Calculated properties

1. AlIr (No. 221), Ge_Al center: PBEsol on r²SCAN geometries (remark: not checked against measurements) dissolution energy of Ge with elemental bulk Ge and Al as reference states 2.39 eV
2. interstitially incorporated Be in amorphous Ti42Si8N50, initially placed in the largest voids and relaxed, averaged over sites: DFT-r2SCAN (remark: not checked against measurements; a learned potential made the glass) solution energy relative to bulk Be -0.54 eV
3. non-crystalline Y2O3, one N2 molecule, min.-energy site, 1 cell, d(center–nearest atom) = 1.73 Å in pristine glass, min. contact d(N···O) = 2.33 Å: r²SCAN+rVV10 (remark: not checked against measurements; a learned potential made the glass; bonds of the glass change) energy of solution from the gas phase (negative if energetically favourable) 0.76 eV, zero-point correction to the dissolution energy 0.07 eV
4. AlCTi2 (No. 194), Pd_C center: RPBE on r²SCAN geometries (remark: not checked against measurements) heat of solution of palladium (references: bulk Pd, diamond-phase carbon) 5.60 eV
5. interstitially incorporated Ir in amorphous Y2Si2O7, charge q = -1, E_F − E_VBM = E_g/2, mean of the per-cell minimum-energy sites: HSE06 on r²SCAN geometries (remark: not checked against measurements; a learned potential made the glass; the glass settled further in some cells) incorporation energy relative to an isolated Ir atom -1.65 eV
6. Pd2Si (No. 189), Zn_Si center, most stable of the symmetry-inequivalent sites, chemical-potential limits from the pure elements or the onset of spontaneous vacancies, other compounds neglected: RPBE on r²SCAN geometries (remark: not checked against measurements) heat of solution of bulk zinc at the Pd-rich limit -1.54 eV, heat of solution of bulk zinc at the Si-rich limit 0.44 eV
7. HfN (No. 225), La_Hf center, chemical-potential range limited by precipitation of the pure elements or by vacancies forming spontaneously, without other compounds as competing phases: PBEsol on r²SCAN geometries (remark: not checked against measurements) heat of solution of bulk lanthanum at the Hf-rich limit 1.80 eV, heat of solution of bulk lanthanum at the N-rich limit -0.10 eV
8. TiC (Fm-3m), P trapped at a vacancy of Ti, P next to 4 C, host C displaced off the lattice sites, including the vacancy's formation, P taken from P2 gas, removed Ti referred to the pure element: DFT-r2SCAN (remark: not checked against measurements) heat of solution without zero-point correction 4.17 eV, solution energy E_sol including zero-point energy 4.24 eV
9. amorphous SiO2 with one OH group to six Si, containing one interstitial Ni atom, charge q = +2, E_F − E_VBM = E_g/2, mean of the per-cell minimum-energy sites: r²SCAN+rVV10 on r²SCAN geometries (remark: not checked against measurements; the glass is a bond-switching model) solution energy relative to bulk Ni 3.16 eV, incorporation energy relative to an isolated Ni atom -1.69 eV
10. interstitially incorporated Ir in amorphous Ga2O3, charge q = +1, E_F − E_VBM = E_g/2, mean of the per-cell minimum-energy sites: PBEsol on r²SCAN geometries (remark: not checked against measurements; a learned potential made the glass) solution energy relative to bulk Ir 1.64 eV, incorporation energy relative to an isolated Ir atom -6.74 eV
11. Si2Ta (No. 180), Cd_Si center, chemical-potential range limited by precipitation of the pure elements or by vacancies forming spontaneously, without other compounds as competing phases: RPBE on r²SCAN geometries (remark: not checked against measurements) heat of solution of bulk cadmium at the Ta-rich limit 1.47 eV, heat of solution of bulk cadmium at the Si-rich limit 2.14 eV
12. AlCV2 (No. 194), Zr_V center: DFT-r2SCAN (remark: not checked against measurements) dissolution energy of Zr with elemental bulk Zr and V as reference states 0.60 eV